Computed values

Formula & System & Theory & Remark & Result \\
\hline
AlCl3 adsorbed on bare zinc-blende ZnS(110) & coverage 0.82 per nm², intact & rev-vdW-DF2//r²SCAN+rVV10 & the same calculation in r2SCAN+rVV10 missed its lab check & binding energy relative to ½ Al2Cl6 (negative = more stable than ½ Al2Cl6) -1.15 eV \\
AlMe3 adsorbed on bare bixbyite Y2O3(111) & coverage 0.52 per nm², intact & rev-vdW-DF2//r²SCAN+rVV10 & not checked against measurements & ΔE_ads relative to ½ Al2(CH3)6(g) -2.11 eV \\
F adsorbed on Pt(111) & 2.1 F atoms/nm², most stable site & r²SCAN+rVV10 on rescaled rev-vdW-DF2 geometries & the same calculation in rev-vdW-DF2 missed its lab check on pure metals & adsorption energy (F taken from gaseous HF minus ½ H2, negative if exothermic) 0.63 eV \\
AlCl3(ads) on bare α-phase Al2O3(0001) & coverage 0.73 per nm², intact & r²SCAN+rVV10 & not checked against measurements & binding energy relative to ½ Al2Cl6 (negative = more stable than ½ Al2Cl6) -4.98 eV \\
AlMe3 adsorbed on bare β-Ga2O3(010) & coverage 0.73 per nm², intact & rev-vdW-DF2//r²SCAN+rVV10 & not checked against measurements; partly dissociated, with a bond stretched by over 18%; the surface is metastable, as it has a lower form; at best metastable, as a reacted form is lower in r2SCAN+rVV10 & ΔE_ads relative to ½ Al2(CH3)6(g) -1.87 eV \\
AlCl3 on the diamond (100) (2×1) reconstructed surface with each dimer atom capped by one H & coverage 0.99 per nm², intact & rev-vdW-DF2//r²SCAN+rVV10 & not checked against measurements & binding energy relative to ½ Al2Cl6 (negative = more stable than ½ Al2Cl6) 0.24 eV \\
AlCl3 adsorbed on bare monoclinic ZrO2(001) & coverage 0.93 per nm², intact & ωB97M-V//r²SCAN+rVV10 & not checked against measurements; the surface is metastable, as it has a lower form; at best metastable, as a reacted form is lower in r2SCAN+rVV10 & binding energy relative to ½ Al2Cl6 (negative = more stable than ½ Al2Cl6) -3.10 eV \\
clean Si0.5Ge0.5(100)-p(2×2) with buckled dimers and adsorbed AlCl3 & coverage 0.82 per nm², intact & ωB97M-V//r²SCAN+rVV10 & the same calculation in r2SCAN+rVV10 missed its lab check; one random arrangement of the alloy & binding energy relative to ½ Al2Cl6 (negative = more stable than ½ Al2Cl6) -1.49 eV \\